Calculated properties

According to r2SCAN+rVV10, a neutral Ga atom on Al's site in 2×2 Al-adatom reconstruction of clean AlN(0001) (cell area 1.00 nm²) has a Hirshfeld charge of the Ga atom (in an adatom's place) of -0.08 e, a Hirshfeld charge of the Ga atom (in the top atomic layer (a site that bears an adatom)) of 0.22 e, a Hirshfeld charge of the Ga atom (in the top atomic layer (a threefold site)) of 0.46 e, a Hirshfeld charge of the Ga atom (in the third atomic layer) of 0.44 e and a Hirshfeld charge of the Ga atom (in the fifth atomic layer) of 0.45 e.